ZnAl2 (space group P-3m1) by r2SCAN+D4 => V/N 15 Å^3/atom
Ni4Ga3Si (10-11) surface (space group R3) by r2SCAN (remark: on the second side of (10−11), next to Ni) => ΔE‡_diss(H2*, r²SCAN) 0.31 eV, DFT-r2SCAN transition-state energy for bond cleavage in H2 -0.11 eV
L10 TiGa (110) surface (space group P4/mmm) by LDA => work function Φ 4.3 eV
HgCdO2 (space group C2/m) by HSE06 with spin-orbit coupling where it matters, at 300 K => HSE06 electron DOS mass 0.38 mₑ
MgZnGe (space group F-43m) by r2SCAN => formation enthalpy -0.1 eV atom⁻¹
Ca2Pd2Al (space group C2/c) by LDA => average energy of a set of vacancies 1.65 eV
TbRhSn (space group P-62m) by r2SCAN => mass per unit volume 10.04 g/cm^3, E_hull (compound itself excluded from the hull) -67 meV/atom, DOS at the Fermi level 0.67 per eV per atom
BaCaNi (space group P2_1/m) by r2SCAN+rVV10 => formation enthalpy 0.0 eV atom⁻¹
Ac3Cu (023) surface (space group Cmcm) by r2SCAN (remark: perhaps lowered by a distortion) => γ_surf 0.7 J/m^2
Bi3Te2Se2 (40-1) surface (space group C2/m) by r2SCAN+rVV10 => γ_surf 0.3 J/m^2
Ba3InN (space group C2/m) by r2SCAN+rVV10 => formation enthalpy -0.6 eV atom⁻¹
Cu3Ga (space group Pm-3m) by r2SCAN => formation enthalpy -0.1 eV atom⁻¹
TiGeO4 (space group I4_1md) by r2SCAN => self-trapping energy of the electron polaron 0.03 eV, depth of the electron polaron state below the conduction band minimum 0.65 eV, E_ST (electron localised on a metal or metalloid) 0.03 eV
Cu2CdGeTe2S2 (001) surface (space group Fmm2) by r2SCAN+rVV10 => γ_surf 0.5 J/m^2
In4SnSe8 (space group P-4) by r2SCAN+rVV10 => calculated band gap 1.0 eV
Y3MgCu4 (space group R-3m) by r2SCAN => magnetic moment per atom 0.0 Bohr magnetons per atom